Task: estimate the RPBE result for cubic W (Pm-3n) (A15 structure, in shear on (011) along [100], other stresses relaxed) (remark: not checked against measurements).
Answer: engineering shear strain at the peak stress 24.5 %